Calculations on Ba3LaTe4 [Cmmm] with r²SCAN+rVV10 yield a ratio of absorption cross-section to particle volume for a small sphere suspended in water at wavelengths of 400 to 700 nm of 2.3 μm²/μm³ and a ratio of absorption cross-section to particle volume for a small sphere suspended in water at wavelengths of 700 to 1350 nm of 8.4 μm²/μm³.
Calculations on La$_{6}$P$_{2}$S$_{3}$Te [C2/m] with r²SCAN+rVV10 yield a distance between the nearest lanthanum and sulfur atoms of 2.89 Å, a distance between the nearest lanthanum and phosphorus atoms of 2.97 Å and a distance between the nearest lanthanum and tellurium atoms of 3.16 Å.
With r²SCAN+rVV10, we obtain for Ga$_{2}$Se$_{4}$Te [I4/m] an effective mass of electrons of 0.28 m0.
With r2SCAN, we obtain for YFe2In [Pmma] a 4d orbital population per Y atom (occupied states) of 2.2, a centroid of the occupied Y 4d PDOS (E$_{F}$ = 0) of -2.15 eV, a 3d orbital population per Fe atom (occupied states) of 6.7, a centroid of the occupied Fe 3d PDOS (E$_{F}$ = 0) of -2.35 eV, a 5s orbital population per In atom (occupied states) of 1.2 and a centroid of the occupied In 5s PDOS (E$_{F}$ = 0) of -6.05 eV.
With r2SCAN, we obtain for Ag$_{3}$Bi [Pmmn] (remark: metallic, and in good metals electrons carry most of the heat) a ratio of bulk modulus to shear modulus of 4.69, a longitudinal elastic wave velocity (v$_{l}$) of 3.00 km s⁻¹, a transverse speed of sound of 1.22 km s⁻¹, a v$_{m}$ of 1.38 km s⁻¹, a Debye temperature of 150 K and a theoretical minimum κ$_{L}$ of 0.40 W m-1 K-1.
Calculations on AlCoPt$_{2}$ [I4/mmm] with r2SCAN yield a V/N of 14 Å³ per atom.
With r2SCAN, we obtain for Al$_{2}$Cu$_{9}$Nd [I4$_{1}$/amd] a V/N of 14 Å³ per atom.
Calculations on Ta4FeAs [P4/mcc] with r2SCAN yield a principal component of the electric field gradient at the arsenic site of 15.1 ×10²¹ V/m², an asymmetry parameter η of the As EFG tensor of 0.00, an As NQCC (absolute value) of 113 MHz and a highest-frequency As NQR line of 56.7 MHz.
With r2SCAN, we obtain for Co$_{2}$MgTi$_{2}$ [P4/mbm] a V/N of 14 Å³ per atom.
Calculations on C$_{2}$N$_{2}$NiS$_{2}$ [C2/m] with r²SCAN+rVV10 yield an effective mass of electrons of 3.60 m0.
Calculations on KCaBr3 [Cmcm] with r²SCAN+rVV10 shifted to the HSE06 gap yield a photon energy hν at the 1 per micron onset of direct absorption of 5.88 eV, a calculated onset energy in excess of the band gap E$_{g}$ of 0.09 eV, a photon energy hν at the 10 per micron onset of direct absorption of 6.56 eV, a direct contribution to the absorption coefficient at 589 nm of 0.00 per μm and a theoretical maximum power conversion efficiency of a 0.5 μm thick solar cell from direct absorption of 0.0 %.
With r2SCAN, we obtain for CoMn$_{3}$Mo$_{2}$ [R$\bar{3}$m] a stiffness coefficient c$_{11}$ of 300 GPa, a stiffness coefficient c$_{12}$ of 62.4 GPa, a stiffness coefficient c$_{13}$ of 105 GPa, a stiffness coefficient c$_{33}$ of 400 GPa, a stiffness coefficient c$_{44}$ of 122 GPa and a stiffness coefficient c$_{14}$ of 9.4 GPa.
Calculations on AsBrMgS$_{2}$ [C2/m] with r²SCAN+SOC yield a bandgap (r2SCAN, SOC included) of 1.59 eV.
With r2SCAN, we obtain for Be$_{2}$CsF$_{8}$In [C2/m] an average QTAIM charge of Cs of 0.95 e, an average QTAIM charge of Be of 1.78 e, an average QTAIM charge of In of 2.25 e and an average QTAIM charge of F of -0.85 e.
With r2SCAN, we obtain for Ag$_{3}$F$_{6}$Mg [P2$_{1}$/c] a bandgap pressure coefficient α$_{P}$ of 14.2 meV/GPa, a calculated dE_g/d ln V of -1.02 eV, a calculated direct band gap deformation potential ∂E$_{g}$,dir/∂ln V of -0.80 eV, a normalized volume derivative of the magnetic moment, (V/M)(dM/dV) of 0.10 and a bulk modulus of elasticity of 71.7 GPa.
Calculations on AuBi$_{2}$Pd$_{2}$ [Immm] with r2SCAN yield a hyperbolic bandwidth of 0.00 eV and an average interband ε₂ between 800 and 2500 nm of 44.
Calculations on O$_{3}$SrTi [P2$_{1}$/m] with r2SCAN yield a stiffness coefficient c$_{11}$ of 110 GPa, a stiffness coefficient c$_{12}$ of 69.3 GPa, a stiffness coefficient c$_{13}$ of 49.3 GPa, a stiffness coefficient c$_{22}$ of 177 GPa, a stiffness coefficient c$_{23}$ of 76.5 GPa and a stiffness coefficient c$_{33}$ of 80.5 GPa.
Calculations on AlCuGa$_{2}$Y [I$\bar{4}$m2] with r2SCAN yield a formation energy of -0.5 eV per atom.
Calculations on CuGeO$_{6}$Te [C2/c] with r²SCAN+U yield a 5s orbital population per Te atom (occupied states) of 0.7, an occupied Te 5s band centre relative to the VBM of -9.72 eV, a 5p orbital population per Te atom (occupied states) of 1.3, an occupied Te 5p band centre relative to the VBM of -5.42 eV, a 2p orbital population per O atom (occupied states) of 5.0 and an occupied O 2p band centre relative to the VBM of -2.71 eV.
Calculations on Br$_{2}$ClLa [P2$_{1}$/m] with r²SCAN+rVV10 yield a principal component of the electric field gradient at the lanthanum site of -3.17 ×10²¹ V/m², an asymmetry parameter η of the La EFG tensor of 0.75, a La NQCC (absolute value) of 15.8 MHz, a highest-frequency La NQR line of 3.18 MHz, a principal component of the electric field gradient at the chlorine site of -4.54 ×10²¹ V/m² and an asymmetry parameter η of the Cl EFG tensor of 0.44.
Calculations on Ti4Mo3 [C2/m] with r2SCAN yield a shortest Mo–Mo bond length of 2.64 Å and a distance between the nearest titanium and molybdenum atoms of 2.67 Å.
With r2SCAN, we obtain for Mg3IrPd2In3 [P-62m] a mean Bader basin volume V$_{Bader}$ of Mg of 6.3 Å3, a mean Bader basin volume V$_{Bader}$ of Ir of 26.3 Å3, a mean Bader basin volume V$_{Bader}$ of Pd of 27.8 Å3 and a mean Bader basin volume V$_{Bader}$ of In of 21.8 Å3.
Calculations on Co$_{3}$Ge$_{4}$ [C2/m] with r2SCAN yield a stiffness coefficient c$_{11}$ of 253 GPa, a stiffness coefficient c$_{12}$ of 75.6 GPa, a stiffness coefficient c$_{13}$ of 60.7 GPa, a stiffness coefficient c$_{22}$ of 206 GPa, a stiffness coefficient c$_{23}$ of 120 GPa and a stiffness coefficient c$_{33}$ of 216 GPa.
With r2SCAN, we obtain for AlHSnSr [P3m1] an effective mass of electrons of 0.29 m0.